DFT results

columbite-type V₂ZnO₆ by r²SCAN -> net magnetization 0.00 μ_B/atom
hexagonal Pd₅Ca (P6/mmm, hexagonal) by r²SCAN -> net magnetization 0.00 μ_B/atom
rhombohedral ScLi₃O₃ (R3̄, rhombohedral) by r²SCAN -> calculated minimum direct energy gap 5.47 eV
trigonal K₂TeO₃ (P3̄, trigonal), gap: HSE06, wavelength: 589, thickness: 500 by r2SCAN with independent particles and HSE06's gap -> variation of the optical absorption onset with polarisation 0.26 eV, α at λ = 589 nm 0.00 per μm, theoretical maximum solar cell efficiency for a film 500 nm thick 0.0 %, electronic contribution to the relative permittivity at the independent-particle level 2.88, Abbe coefficient 30.2
rhombohedral PrBa₂SbO₆ (R3̄, rhombohedral) by r2SCANh (remark: 4f levels left out) -> calculated minimum direct energy gap 5.79 eV
tetragonal MnMg₃Te₄ (I4̄2m, tetragonal) by PBEsol, on the structure from r2SCAN, of the electrons alone, at long wavelengths -> PBEsol refractive index 2.501, PBEsol birefringence 0.007
Sc2SbTe (P63/mmc) by r2SCAN+rVV10 -> ΔH_f -1.28 eV per atom
tetragonal NbZrSi (I4/mmm, tetragonal) by GGA-PBEsol -> ΔH_f -0.81 eV per atom
CaLaFeMoO6 (P21) by r2SCAN+U, with HSE06's ε∞ -> highest Γ-point phonon frequency including LO–TO splitting 715 cm-1
cubic V₃Ti (Fm3̄m, cubic) by r²SCAN -> B_0 100 GPa
tetragonal Ba₂S₃ (I4₁md, tetragonal), temperature: 300, grain: 20, mass of: S, mass: 8.0 by Boltzmann equation in r2SCAN, with S's mass set to 8 -> wave-like tunneling fraction of the lattice thermal conductivity at 300 K from the Boltzmann transport equation in r2SCAN with the mass of one element altered 21.36 %, relative weight of four-phonon processes in the scattering of heat-conducting phonons at 300 K after changing the mass of one atomic species (r2SCAN Boltzmann transport) 29.0 %, Λ_50 at 300 K (phonon BTE, r2SCAN, mass of one element changed) 8.7 nm, BTE-calculated LTC along the a axis at 300 K using r2SCAN with one element assigned a different mass 1.22 W/(m K), b-axis lattice thermal conductivity at 300 K (BTE, r2SCAN) with the atomic mass of one element changed 1.22 W/(m K), lattice thermal conductivity along the c axis at 300 K (BTE, r2SCAN, one element's mass modified) 0.68 W/(m K)
monoclinic IrAs₃O₉ (C2/c, monoclinic) by r²SCAN -> TDDFT reflectance at 58.4 nm 7.8 %, TDDFT reflectance at 30.4 nm 0.68 %, inverse absorption coefficient α⁻¹ at 58.4 nm from time-dependent density functional theory 8.8 nm, inverse absorption coefficient α⁻¹ at 30.4 nm from time-dependent density functional theory 20.0 nm